DFT results

Within DFT (r2SCAN), Hg2MgTe3 (space group Imm2) (remark: without LO-TO splitting) is found to have a highest phonon wavenumber at q = 0 (without LO–TO splitting) of 245 1/cm.

Within PET-OMat-S+D3(BJ) (machine-learned potential), Ba4O3 (space group P-43m) (remark: without LO-TO splitting) is found to have a highest phonon wavenumber at q = 0 (without LO–TO splitting) of 329 1/cm.

Within DFT (PBEsol), Co5Pt (space group Cmmm) (remark: without LO-TO splitting) is found to have a highest phonon wavenumber at q = 0 (without LO–TO splitting) of 276 1/cm.

TaVRu2 (space group P4/mmm) (on the lattice of ZrVRu2) was studied in DFT (r2SCAN) (remark: without LO-TO splitting), where its highest phonon wavenumber at q = 0 (without LO–TO splitting) equals 212 1/cm.